First-principles data

When PbMg$_{3}$SeTe$_{3}$ (space group Pmm2) is calculated with PBEsol, the lowest optical phonon frequency at Γ (imaginary shown as negative) is 27.99 cm-1, the orientationally averaged electronic relative permittivity ε$_{r}$,∞ is 6.402 and the static refractive index n(0) averaged over directions is 2.530.
When CaH$_{4}$O$_{2}$BrCl (space group Imm2) is calculated with PBEsol, the lowest optical phonon frequency at Γ (imaginary shown as negative) is 37.71 cm-1, the orientationally averaged electronic relative permittivity ε$_{r}$,∞ is 2.440 and the static refractive index n(0) averaged over directions is 1.562.
When TaNb$_{3}$AsBi$_{3}$ (space group Pmm2) (uniaxial strain ε = -2.4% along [010]) is calculated with PBEsol, the lowest optical phonon frequency at Γ (imaginary shown as negative) is 39.25 cm-1.
We ran r2SCAN on Ba$_{3}$Lu$_{4}$O$_{9}$ (space group R32) and found that its lowest optical phonon frequency at Γ (imaginary shown as negative) is 24.35 cm-1, its orientationally averaged electronic relative permittivity ε$_{r}$,∞ is 4.023, its static refractive index n(0) averaged over directions is 2.006 and its birefringence (n$_{e}$ − n$_{o}$) is 0.043.
We ran HSE06 on Ru$_{3}$Pt$_{2}$Ni (space group P4/mmm) and found that its lowest optical phonon frequency at Γ (imaginary shown as negative) is 91.91 cm-1.
We ran MACE-MPA-0 (machine-learned potential) on W$_{2}$NbC$_{2}$Si (space group Amm2) and found that its lowest optical phonon frequency at Γ (imaginary shown as negative) is 63.26 cm-1.
When VGeO$_{4}$ (space group I$\bar{4}$) (uniaxial strain ε = -3% along [001]) is calculated with HSE06, the lowest optical phonon frequency at Γ (imaginary shown as negative) is 130.3 cm-1.
When K2CaHfS4 (space group P2/m) is calculated with HSE06, the lowest optical phonon frequency at Γ (imaginary shown as negative) is 66.29 cm-1.
We ran AM05 on CsAlSi (space group P$\bar{6}$m2) and found that its lowest optical phonon frequency at Γ (imaginary shown as negative) is 70.90 cm-1.
We ran r2SCAN on Pt6Te3Se (space group R3) and found that its lowest optical phonon frequency at Γ (imaginary shown as negative) is 47.61 cm-1.
We ran PBEsol on ZrNbMoIr (space group F$\bar{4}$3m) and found that its lowest optical phonon frequency at Γ (imaginary shown as negative) is 166.1 cm-1, its dimensionless electron–phonon coupling λ$_{el}$-ph is 0.259 and its mean free path of electrons at 300 K is 17.07 nm.
When ordered In$_{0.25}$Ga$_{0.25}$Al$_{0.5}$N (space group R$\bar{3}$m) is calculated with PBEsol, the lowest optical phonon frequency at Γ (imaginary shown as negative) is 104.8 cm-1, the average lattice thermal conductivity at 300 K is 9.952 W/(m K), the lattice contribution to the thermal conductivity normal to the c axis at 300 K is 11.07 W/(m K), the lattice contribution to the c-axis thermal conductivity at 300 K is 7.714 W/(m K) and the average lattice thermal conductivity of the isotopically pure crystal at 300 K is 9.980 W/(m K).
When Ga2PAs (space group P3m1) (+3.38% shear strain between [11-20] and [1-100]) is calculated with GFN1-xTB (tight binding), the lowest optical phonon frequency at Γ (imaginary shown as negative) is 35.73 cm-1.
We ran HSE06 on nickel diantimonide (NiSb$_{2}$) (space group Fm$\bar{3}$m) and found that its lowest optical phonon frequency at Γ (imaginary shown as negative) is 118.8 cm-1.
When RbMg$_{4}$Sb$_{3}$ (space group P4/mmm) is calculated with vdW-DF2, the lowest optical phonon frequency at Γ (imaginary shown as negative) is 37.22 cm-1.
When Cd2Hg2ZnTe5 (space group R3m) is calculated with PET-OMat-S (machine-learned potential), the lowest optical phonon frequency at Γ (imaginary shown as negative) is 19.46 cm-1, the average lattice thermal conductivity at 300 K is 1.347 W/(m K), the lattice contribution to the thermal conductivity normal to the c axis at 300 K is 1.476 W/(m K), the lattice contribution to the c-axis thermal conductivity at 300 K is 1.090 W/(m K) and the average lattice thermal conductivity of the isotopically pure crystal at 300 K is 1.355 W/(m K).